First-principles data

HSEsol gives the (001) surface of Pd8Cu2In in C2/m (11.8 Å film) a computed energy gap of 0.00 eV.